Calculated properties

compound & functional & distance to the nearest Cu atom (at its lowest site) [Å] & height above the clean surface's outermost atom (at its lowest site) [Å] & Bader charge (at its lowest site) [e] & magnitude of its Hirshfeld spin moment (at its lowest site) [μB] \\
\hline
single Mg atom adsorbed on Cu(110) & r²SCAN+rVV10 & 2.57 & 1.41 & 1.25 & 0.00 \\